compound  space group  case  method  result  expt.
triclinic Bi₃SbO₇  P-1  -  MPB, on r²SCAN with the gap of HSE06  shortest wavelength with anomalous dispersion in a waveguide 650 nm  -
FeCrTeO6  P42nm  -  r²SCAN  density 5.78 g/cm3; energy relative to competing phases 0 meV per atom; cohesive energy E_c 4.71 eV atom⁻¹  -
tetragonal gallium antimonide (001)  I4/mmm  -  r²SCAN  surface energy σ 0.21 J/m2  -
hexagonal lithium borocarbide  P6₃/mmc  -  Meep, on r²SCAN with the gap of HSE06  ER of the wire-grid polarizer (WGP) at 248 nm 20.2 dB; wire-grid polarizer transmittance at 248 nm 46 %  -
BiAsO4  I41/a  -  Meep, on r²SCAN+rVV10 with the gap of HSE06  ER of the wire-grid polarizer (WGP) at 365 nm 0.1 dB; wire-grid polarizer transmittance at 365 nm 96 %  -
rock salt strontium oxide  -  start: HSE06  G0W0 from HSE06 with spin-orbit coupling  calculated VBM–CBM gap 6.06 eV  band gap 5.7 eV
monoclinic barium iodate  C2/c  -  r²SCAN  total magnetic moment per atom 0.00 μ_B/atom  -
La3Cu2  C2/m  (001) surface  r²SCAN  vacuum work function 2.88 eV  -